formula, method, remark, energy of reaction with all species adsorbed separately [eV]
"conversion of surface-bound cyclo[C(C(C)(CH3))CHCHC(CH2)CHCH] to cyclo[C(C(C)(CH3))CHCHC(CH)CHCH] by O adatoms, with OH* as co-product, on Ru(10-11)", RPBE//rev-vdW-DF2, not checked against measurements, 0.61